First-principles data

compound; space group; system; theory; remark; result
orthorhombic Fe6SiB2; Immm; -; r2SCAN, for the best-conducting or the mean polarisation; above a zero of ε1 at 2.45 eV that is too damped to count; energy of the lowest-lying plasmon mode for the most conducting or the mean polarization 23.94 eV
(1 1 0) cubic ScCoTe surface; F-43m; no spin; r2SCAN; -; surface energy per unit area 1.3 J/m^2